SrCaBi2B2S8 (Cm)
functional: r2SCAN
remark: doubtful: the cell and its end members may not have kept one structure
ΔE_mix vs. C2/m SrBiBS4 and C2/m CaBiBS4: 6.084 meV per atom